MACE-MPA-0 (machine-learned potential) gives W2MoSi6 (C222) (-0.5% uniaxial strain along [001]) an E(ε) − E(0) of 0.430 meV per atom and a stress along the uniaxial loading direction (positive for tension) of -2.029 GPa.
PET-OMAD-S (machine-learned potential) gives the Nb-W-Mo compound NbWMo₅ (Fmm2) (-1.6% uniaxial deformation along [001]) an E(ε) − E(0) of 2.724 meV per atom and a stress along the uniaxial loading direction (positive for tension) of -3.549 GPa.
EAM (force field) gives the Co-Al compound CoAl (P2₁3) (shear strain of +1.2% between the [110] and [001] directions) an E(ε) − E(0) of 0.379 meV per atom and a shear stress of 0.925 GPa.
DFT-PBEsol predicts that the calcium lead fluoride CaPbF₄ (R3̄m) (under biaxial strain of +2% in the (0001) plane) has an E(ε) − E(0) of 3.207 meV per atom and a mean in-plane stress σ∥ (positive = tensile) of 2.011 GPa.